Computed values

* B₂H₅Cl in P2₁/m: HSE06 calculated E_g^dir 6.34 eV